Calculated properties

Q: What does r2SCAN meta-GGA give for the (010) surface of InAl3P4 [Cm] (9.8 Å film)?
A: The electron affinity (EA) is 3.77 eV.

Q: What does DFT-LDA give for a neutral Te vacancy (site 2 of 2) in Al2Te2ClI [Cm] (36-atom cell, from the pure elements) (remark: doubtful: it includes the strain energy of another functional's geometry)?
A: The defect formation energy is 2.49 eV.

Task: estimate the DFT (PBEsol) result for C14 Cr2Ti.
Answer: ΔEf -0.10 eV atom⁻¹

Q: What does r2SCAN meta-GGA give for BiRh4P3S4 [R3]?
A: The absorption edge at α = 10 μm⁻¹ is 1.593 eV, the reflectivity at 589 nm is 49.85 %, the refractive index at 589 nm is 5.150, the imaginary part of the refractive index at 589 nm is 1.804, the refractive index at 193 nm is 1.503 and the imaginary part of the refractive index at 193 nm is 2.086.